First-principles data

- C6H7NO2 in P-1: r2SCAN+rVV10 shifted to the HSE06 gap lowest photon energy with direct absorption coefficient α_dir ≥ 1 μm⁻¹ 5.34 eV, calculated E_onset − Eg 0.30 eV, lowest photon energy with direct absorption coefficient α_dir ≥ 10 μm⁻¹ 5.50 eV, coefficient of direct absorption for 589 nm light 0.00 per μm, η_max of an ideal 0.5 μm thick solar cell (direct transitions only) 0.0 %